compound; space group; case; theory; remark; result
Fe3Co2Ni2; R3m; (11-20) surface, 4.9 Å film; DFT-r2SCAN; -; net magnetic moment μ 2.05 μB per atom
YScRuAg; P4mm; -; PET-OMat-S (machine-learned potential); without LO-TO splitting; ω_max(Γ) 254 cm⁻¹
BiTeO₃I; P2₁/c; Pb replacing Bi (Pb_Bi), 1/4 substitution; HSE06+D3(BJ); -; "calculated max. energy gap near EF 2.520 eV; calculated occupied-unoccupied gap 0.000 eV; net spin magnetic moment per cell 1 μB; largest atomic spin magnetic moment 0.209 μB"
(001) Tl₂CdGeSe₄ surface; I-42m; 10.0 Å slab; DFT-r2SCAN; doubtful; work function φ 5.36 eV
(100) LaSnO surface; P4/nmm; 4.0 Å slab; DFT-HSE06; doubtful: it includes the strain energy of another functional's geometry; surface energy σ 0.68 J/m2
(110) Ti₃NbRu₄ surface; P4/mmm; 4.3 Å slab; DFT-r2SCAN; -; surface energy σ 2.45 J/m2
TiNi₂Al₅; P2/m; -; DFT-HSE06; -; density of states N(E) averaged over approximately EF ± 0.4 eV 0.412 states/eV per atom
Zr₄IrGa; P4/mcc; neutral Ir on the Ga site (Ir_Ga), 24-atom supercell; DFT-r2SCAN; -; "average nearest-neighbor outward relaxation at the defect site -0.027 Å; largest displacement magnitude among host-lattice atoms 0.035 Å"
Heusler ScPd2Sn; Fm-3m; W substituting for Sc, 1 in 8; r2SCAN+SOC; -; substitution energy 4.12 eV
ScPd₄Au₃; I4/mmm; -; SevenNet-0 (machine-learned potential); without LO-TO splitting; ω_max(Γ) 169 cm⁻¹
(100) Ba₂HgSbBi surface; Cmc2₁; 9.8 Å slab; SG4; -; EA 2.79 eV
TiPt2S5Se; P3m1; -; rVV10; -; formation enthalpy -0.73 eV per atom
Ta₂MoN₃; P-6m2; C replacing N (C_N) (next to 6 Ta), 1/12 substitution; DFT-HSE06; -; substitution energy 0.61 eV
Ga₂Al₄N₃P₃; P3m1; neutral Cu interstitial (Cuᵢ), 48-atom supercell; vdW-DF2; -; calculated occupied-unoccupied gap 0.000 eV
La₃PSe₂; Immm; -; TASK; -; density of states N(E) averaged over approximately EF ± 0.4 eV 0.415 states/eV per atom
Ti₂IrRh₉; P4/mmm; neutral Ti vacancy defect (Vac_Ti), 48-atom cell, μi = μi(pure element); DFT-PBEsol; -; formation enthalpy 4.79 eV